Simulation summary

1. a-SiO2 with a surface OH coverage of 4.1 per nm², reaction O-H* + HfCp(NMe2)3 → O-Hf(C5H5)(NMe2)2* + HNMe2 (HfCp(NMe2)3 = (cyclopentadienyl)tris(dimethylamido)hafnium) at a full inhibitor layer of butyltrihydroxysilane (bound by Si(nBu)(OH)3 + H* → SiC4H11O2* + H2O; 2.8 per nm²), 1.45 nm² of surface per supercell: HSE06-D3(BJ)//r²SCAN+rVV10 (remark: not checked against measurements; one patch of a glass that a learned potential made; the slab has a lower form) reaction energy (from the separated reactants to the adsorbed products) 0.23 eV
2. hydroxylated wurtzite ZnO(0001) (5.6 bridging OH nm⁻²), reaction O-H* + O-Sn(NMe2)3* → (O)2Sn(NMe2)2* + HNMe2 (later ligand exchange; following O-H* + Sn(NMe2)4 → O-Sn(NMe2)3* + HNMe2; the grafted Sn is bonded to one O and one OH of the surface), slab model with a 1.08 nm² lateral cell: rev-vdW-DF2//r²SCAN+rVV10 (remark: not checked against measurements; the polar slab has an unscreened field) reaction energy (to the separated products) 0.38 eV, reaction energy (to the adsorbed products, before desorption) -0.40 eV, desorption energy of the gaseous product 0.78 eV
3. bare (110) face of tungsten, reaction BuSH → SBu* + H* (by S-H scission; BuSH = butanethiol), 1.13 nm² of surface per supercell: r²SCAN+rVV10 (remark: not checked against measurements) reaction energy (from the separated reactants to the adsorbed products) -3.86 eV
4. reaction Me-amd* → CH3NC(CH3)NCH2* + H* on Al/Co-terminated CoAl(110), Me-amd: N,N'-dimethylacetamidinate: RPBE//rev-vdW-DF2 (remark: not checked against measurements) reaction energy (each species adsorbed separately) 0.06 eV
5. a-Al2O3 with a surface OH coverage of 7.2 per nm², reaction AlMe3 → AlMe2* + Me* (AlMe3 = trimethylaluminium) at a full inhibitor layer of aniline (bound by aniline + OH* → C6H6N* + H2O; 4.5 per nm²), 1.11 nm² of surface per supercell: rev-vdW-DF2//r²SCAN+rVV10 (remark: not checked against measurements; in the adsorbed product the ligand only bridges to the surface; one patch of a glass that a learned potential made; the slab has a lower form) reaction energy (from the separated reactants to the adsorbed products) 1.68 eV
6. reaction between surface-bound ZnCl and H that leaves Zn and HCl adsorbed on the (111) plane of nickel: optB88-vdW//rev-vdW-DF2 (remark: this method puts whole depositions too far uphill) reaction energy (each species adsorbed separately) 1.44 eV
7. OOH* → O2* + H* on Ir(111): RPBE//rev-vdW-DF2 (remark: not checked against measurements) reaction energy (each species adsorbed separately) -0.32 eV
8. otherwise hydrogen-covered silicon (001)-(2×1) surface, reaction SiH2(g) → SiH2* (addition to dangling bonds; the Si atom bridges the two sites) at the two atoms of one dimer (bare Ge and bare Ge), slab model with a 2.36 nm² lateral cell: ωB97M-V//r²SCAN+rVV10 with a CCSD(T) cluster correction (remark: not checked against measurements; a structure isn't fully relaxed; other bonds change too; the product isn't quite the equation's) reaction energy (from the separated reactants to the product) -2.41 eV
9. Al(CH3)Cl* → Al(CH3)* + Cl* on the Al-terminated RuAl(100) surface: rev-vdW-DF2 (remark: this method puts whole depositions too far uphill) reaction energy (each species adsorbed separately) 0.46 eV
10. AlN(10-10) with each topmost Al capped by one NH2 and each topmost N by one H, etch step *Al + *NH2 + HCl(g) → *Al-Cl + NH3(g) (HCl turning NH2 into NH3), simulation box with 0.93 nm² in-plane area: r²SCAN+rVV10 (remark: not checked against measurements) reaction energy (from the separated reactants to the separated products) -0.90 eV, reaction energy (from the separated reactants to the separated products, at the best site found) -1.03 eV
11. bare (0001) face of ruthenium, reaction Ru(EtCp)2 → C14H17Ru* + H* (by C-H scission; Ru(EtCp)2 = bis(ethylcyclopentadienyl)ruthenium) at a full inhibitor layer of HCOOH (bound by HCOOH → CHO2* + ½ H2; 7.6 per nm²), less one molecule per cell,, 1.57 nm² of surface per supercell: r²SCAN+rVV10 (remark: not checked against measurements) reaction energy (from the separated reactants to the adsorbed products) 0.45 eV
12. reaction of adsorbed Hf(NH2)Br to give adsorbed Hf(HBr)(NH) on a slab of HfN(100) terminated by Hf/N: rev-vdW-DF2 (remark: this method puts whole depositions too far uphill; the program warned about an electronic state; a pose with a barely broken bond is lower) reaction energy (each species adsorbed separately) 2.88 eV